Simulation summary

formula	system	method	remark	E_seg relative to the most stable site in bulk Mo (negative if bound) [eV]
bcc Mo asymmetric Σ75 (3 -4 0)/(2 -11 10) GB, 52.2° misorientation, with interstitial S	93 sites prescreened with a machine-learned potential, this one at rank 1 from the most stable, 0.67 solute atoms per square nanometre	r2SCAN meta-GGA	not checked against measurements	-3.06